First-principles data

[r²SCAN] B2 MgAg: N(E) within ~0.4 eV of E_F = 0.272 states/eV per atom
[PET-OMAD-S (machine-learned potential)] Ge2S3Se (No. 166): bulk modulus = 56 GPa
[PBE] CuPt-ordered Ga2PAs (R3m), neutral P-on-As antisite, 28-atom cell: average outward displacement of the defect's nearest neighbors = -0.069 Å, greatest distance moved by any host atom = 0.069 Å
[Stillinger-Weber (force field)] Cd3HgZn4Se8 (No. 160): arithmetic mean of the Voigt and Reuss shear moduli = 28.09 GPa, polycrystalline Young's modulus (Hill) = 72.90 GPa, elastic stiffness c11 = 109.5 GPa, elastic stiffness c12 = 44.23 GPa, elastic stiffness c13 = 35.74 GPa, elastic stiffness c33 = 93.26 GPa
[HSE06] Na3ClI2 (No. 164), (11-20) surface plane, 8.8 Å slab: computed minimum direct energy gap = 4.396 eV
[LDA] Bi3SbTe6 (No. 6), nanosheet, 2-layer-thick film: ionization potential = 5.29 eV
[AM05] monoclinic lithium metaborate, (010) surface plane, 8.7 Å slab (remark: doubtful: it includes the strain energy of another functional's geometry): surface energy γ = 0.66 J m⁻²
[r²SCAN] SrPbZrTiO6 (No. 25): cell volume per atom = 13.5 A^3/atom
[PBEsol] Si2GeSn (No. 156), neutral hydrogen at an interstitial site (H_i), 36-atom supercell, elemental reference states (remark: doubtful: it includes the strain energy of another functional's geometry): ΔE_f = 0.86 eV
[r²SCAN] SiGe5N8 (No. 6), neutral silicon antisite on the germanium site (SiGe) (site 2 of 5), 28-atom supercell, elemental reference states: ΔE_f = -2.47 eV
[r2SCAN+rVV10] W2MoReS8 (Pmm2): cell volume per atom = 18.1 A^3/atom
[PBE+D3(BJ)] WVS2Te2 (No. 187), antimony on the tellurium site (Sb_Te), 12.5% Sb doping: unit-cell parameter a = 3.248 Å, lattice parameter c = 13.17 Å, mean dopant–neighbour distance over the 3 closest atoms = 2.763 Å, relative variation of the volume per atom = -0.447 %
[PBE] Ga2AlBAs4 (Pm): harmonic average of the effective mass of holes over crystal directions = 0.123 m0, arithmetic mean of the Voigt and Reuss shear moduli = 48.25 GPa, polycrystalline Young's modulus (Hill) = 118.8 GPa, highest zone-center phonon frequency of the computed cell = 569.1 cm-1, enthalpy of mixing ΔH_mix from the Pmn21 end members GaAlAs2 and GaBAs2 = 41.75 meV/atom
[revPBE] Ta5Sb4 (No. 87): computed VBM–CBM gap = 0.00 eV
[r2SCAN+D3(BJ)] zirconium titanate (ZrTiO4) (No. 119), (100) surface plane, 5.8 Å slab: surface energy γ = 1.04 J m⁻²
[PBEsol] anatase (titanium(IV) oxide), (110) surface plane, 6.6 Å slab: ionization potential = 6.47 eV; vs lab value: TiO2 (anatase, I41/amd): ionisation energy 7.3 eV (valence band maximum relative to vacuum)
[SevenNet-l3i5 (machine-learned potential)] CuAu-type NiPt, (110) surface plane, 11.5 Å slab: surface energy γ = 1.95 J m⁻²
[PBE] zirconium trialuminide (ZrAl3), film, in (100) orientation,, ≈8 Å thick, Al → Co substitution at the outermost Al sites: avg. NN distance r_NN = 2.467 Å, vertical height h between the lowest and highest atoms = 5.883 Å, substituent–host nearest-neighbor distance in the film = 2.404 Å
[PBEsol] In2Al5AsSb6 (No. 1), neutral indium antisite on the antimony site (InSb) (site 5 of 6), 28-atom supercell: average outward displacement of the defect's nearest neighbors = -0.015 Å, greatest distance moved by any host atom = 0.179 Å
[rev-vdW-DF2] NiIBr (R3m), sheet, 1 layer: maximum local spin moment = 1.274 μB
[AM05] Ag6BiSbSe6 (No. 146): enthalpy of formation = -0.07 eV/atom
[PET-OMat-S (machine-learned potential)] Na2TaNbS6 (No. 146): elastic stiffness c44 = 9.97 GPa, highest zone-center phonon frequency of the computed cell = 395.9 cm-1, Poisson's ratio (Voigt–Reuss–Hill average) = 0.327, isotropic aggregate V_P = 3.843 km s⁻¹, transverse elastic wave velocity in the polycrystal = 1.949 km s⁻¹, Θ_D (elastic) = 227.5 K
[MACE-MPA-0+D3(BJ) (machine-learned potential)] In3Al2NAs4 (No. 8), lead on the aluminum site (PbAl) (site 2 of 2), site fraction 1/6: substitution energy = 1.67 eV
[revTPSS] pseudobrookite magnesium dititanate, (001) surface plane, 10.0 Å slab: ionization potential = 6.04 eV
[PET-OMat-S (machine-learned potential)] Sn2PtSSe5 (No. 156), neutral sulfur antisite on the tin site (SSn) (site 2 of 2), 36-atom supercell, elemental reference states (remark: doubtful: it includes the strain energy of another functional's geometry): ΔE_f = 2.21 eV
[PBE] Mo3B2 (P4/mbm), neutral B interstitial, 30-atom cell: N(E) within ~0.4 eV of E_F = 0.535 states/eV per atom
[HSE06@PBE] SnGeO4 (No. 119), (100) surface plane, 7.8 Å slab: ionization potential = 8.10 eV
[PBEsol] Pb3Zr2TiO9 (No. 6), phosphorus on the oxygen site (PO) (site 8 of 9), 5.56% P doping: unit-cell parameter a = 4.012 Å, lattice parameter b = 3.977 Å, lattice parameter c = 13.76 Å, mean dopant–neighbour distance over the 2 closest atoms = 2.729 Å, relative variation of the volume per atom = 5.570 %
[r²SCAN] BiSbS3 (Cm), sheet, 2 layers (remark: doubtful): electron affinity = 5.21 eV
[PBEsol] Ga3Al2P5 (No. 8), neutral vacant phosphorus site (VP) (site 2 of 5), 30-atom supercell (remark: doubtful: the moment doesn't fit the electron count, so bands are partly filled on this k-mesh): total spin magnetic moment of the cell = 0.874 μB, maximum local spin moment = 0.050 μB
[LDA] hcp Ru (P63/mmc), (0001) surface, 4.3 Å film (remark: doubtful: it includes the strain energy of another functional's geometry): surface energy γ = 3.23 J m⁻²
[r²SCAN] PaPt3 (No. 194), zirconium on the protactinium site (ZrPa), site fraction 1/6: unit-cell parameter a = 5.706 Å, lattice parameter c = 5.024 Å, mean dopant–neighbour distance over the 12 closest atoms = 2.904 Å, relative variation of the volume per atom = -1.542 %